Calculated properties

[PBE+D3(BJ)] Al4 S2 Se1 Te1 (P3m1), Zn_Al center (site 3 of 4), 1/16 substitution: lattice parameter a = 3.727 angstrom, lattice constant c = 15.90 angstrom, ⟨dNN⟩ (dopant site, 4-fold coordination) = 2.424 angstrom, relative change in volume per atom = -1.651 %